First-principles data

CrMoRu6Al4 (space group #38) | WC (remark: doubtful: it includes the strain energy of another functional's geometry) | E_f: -0.5 eV/atom
Ir2CoNiAl4 (space group #123) | PBEsol+DMFT | highest long-lived on-site d-electron moment in the paramagnetic (PM) phase: 0.362 Bohr magnetons | max. d-shell μ_inst: 1.361 Bohr magnetons
Ba3Au4, (010) film, about 12 Å thick, with Cu for the outermost Au | DFT-PBEsol | mean distance to the closest neighbouring atom: 2.867 Å | thickness t measured between outermost atomic centres: 9.376 Å | nearest-neighbour distance from a substitution site to the rest of the slab: 2.557 Å
FeCo3Pd2 (space group #156) | DFT-PBEsol | V/N: 12 Å^3/atom
V2SiN2S2 (space group #187), (11-20) surface, film thickness 4.5 Å | DFT (LDA) | calculated band-gap energy: 0.0 eV
Mg3Sc4Cu (space group #123) | DFT-r2SCAN | V/N: 22 Å^3/atom
Mn2FeAs (space group F-43m), neutral Mn vacancy (next to 4 Fe and 4 Mn), 32-atom cell, from the pure elements | optB88-vdW (remark: doubtful: it includes the strain energy of another functional's geometry) | ΔEf: -0.2 eV
MgIn2SeSTe2 (space group #1) | WC (remark: doubtful: it includes the strain energy of another functional's geometry) | mixing energy relative to MgIn2Se2Te2 and MgIn2S2Te2 in the C2 structure: 0.216 meV per atom
Mg2ScZn (space group #99), Cd replacing Zn, 1 of 8 replaced | optB88-vdW (remark: doubtful: it includes the strain energy of another functional's geometry) | energy of substitution: 0.2 eV
NdFe4Al8 (space group #139), neutral vacant Al site (14-fold site), 26-atom supercell, referenced to the pure elements | PET-OMat-S (machine-learned potential) | ΔEf: 2.1 eV
Y8GeSe3S3 (space group #166), neutral C interstitial defect, 30-atom simulation cell | HISS | electronic DOS in a window of about ±0.4 eV centered on the Fermi energy: 0.319 states/eV per atom
Ca2Pt3InGa4 (space group #115), neutral vacant Ga site (site 3 of 3), 30-atom simulation cell | DFT-r2SCAN | electronic DOS in a window of about ±0.4 eV centered on the Fermi energy: 0.435 states/eV per atom
InGaSSe2 (space group #160), freestanding sheet, 3L | PET-OMat-S+D3(BJ) (machine-learned potential) | energy of cleavage: 0.4 J m⁻²
Ti5Nb3C2N6 (space group #6), Sn replacing Nb (next to 1 C and 5 N), 1 of 6 replaced | DFT-r2SCAN | energy of substitution: 5.5 eV
copper fluorosilicate (space group #2) | DFT-HSE06 | calculated band-gap energy: 4.8 eV
Pb2CdS3 (space group #71), (001) surface, film thickness 18.2 Å | DFT-r2SCAN | VBM depth below vacuum: 4.5 eV
Si7C3 (space group #119), neutral vacant C site (site 2 of 2), carbon-rich, 50 atoms/cell | DFT-r2SCAN | ΔEf: 4.0 eV
Ca4O3F2 (space group #12), (110) surface, film thickness 12.6 Å | vdW-DF3-opt1 (remark: doubtful: it includes the strain energy of another functional's geometry) | surface energy σ: 1.6 J m⁻²
Ti4GaC2S (space group P-6m2) | DFT-r2SCAN | V/N: 13 Å^3/atom
thallium nickelate (space group #62) | DFT-PBEsol | calculated band-gap energy: 0.0 eV
Mg5GaSn (space group #123), Hg replacing Ga, 1 of 8 replaced | PET-OMAD-S (machine-learned potential) | energy of substitution: -0.4 eV
Hf2Ge (space group #140), La replacing Hf, 1 of 16 replaced | optB88-vdW | electronic DOS in a window of about ±0.4 eV centered on the Fermi energy: 0.489 states/eV per atom
Ca2MgNi2 (space group #127), neutral vacant Ni site, 30-atom supercell, referenced to the pure elements | SCAN+rVV10 (remark: doubtful: it includes the strain energy of another functional's geometry) | ΔEf: 0.2 eV
Sc2GaAlO6 (space group #148) | SevenNet-0 (machine-learned potential) | V/N: 11 Å^3/atom